Crystal & Case & Functional & Smallest-magnitude principal value of the ¹⁷O hyperfine tensor [MHz] & Intermediate-magnitude principal value of the ¹⁷O hyperfine tensor [MHz] & Largest-magnitude principal value of the ¹⁷O hyperfine tensor [MHz] & Core-polarisation term of the isotropic ¹⁷O HFCC [MHz] \\
\hline
baddeleyite-type hafnium oxide & nearest-neighbor $\mathrm{V_{O}}$–$\mathrm{In_{Hf}}$ pair, charge +2, spin 1/2, on the O site with 3 Hf at a mean 2.08 Å, about C1 symmetry, nucleus: O with 3 Hf at 2.04 to 2.20 Å, 2.5 Å from the atom with the most spin & HSE06 hybrid DFT & -1.98 & -2.68 & -69.5 & 19.0 \\